Simulation summary

Task: estimate the DFT (r2SCAN) result for an In atom (bonded to 6 O; 3.71 Å from the defect) at interstitial H (charge -1; as H on metal; nearest metals In at 1.9 Å, In at 2.0 Å, Ga at 2.7 Å, Ga at 2.8 Å and Zn at 3.0 Å) in a-InGaZnO4 cooled at a rate of 3 × 10¹² K/s (remark: not checked against measurements; a learned potential made the glass; usually not the lowest form at this charge; without the cell's charged background, about 0.2 eV higher per unit of positive charge; with the core hole its sign may differ).
Answer: In 1s binding energy shift in the initial-state approximation, relative to the In mean in the pristine film -0.02 eV and initial-state In 1s core-level shift (CLS) from the same atom's binding energy in the pristine structure -0.06 eV

Task: estimate the transition-state theory on ωB97M-V//r²SCAN+rVV10 result for the reaction O-H* + Ru(acac)2(CO)2 → O-Ru(acac)(CO)2* + Hacac (Ru(acac)2(CO)2 = bis(acetylacetonato)dicarbonylruthenium) at a full inhibitor layer of (dimethylamino)trimethylsilane (bound by SiMe3(NMe2) + H* → SiC3H9* + C2H7N; 0.7 per nm²) on methylated amorphous SiO2 with 2.8 Si-CH3/nm² and 1.4 OH/nm² (model of SiOCH) (1.45 nm² cell, gas at 10 Pa) (remark: not checked against measurements; from a constrained structure, not a true saddle; one patch of a glass that a learned potential made; the slab may have a lower form; the top may be a constrained point on the way into the layer; with estimated vibrations).
Answer: Arrhenius parameter Ea for the rate constant from the adsorbed state at 250 °C 2.06 eV, log k (base 10, k in s⁻¹) for the surface reaction from the adsorbed state at 250 °C -8.2, log10 of the rate constant of the reverse reaction in s⁻¹ at 250 °C 4.7 and log10 of the reactive sticking probability at 250 °C -17.9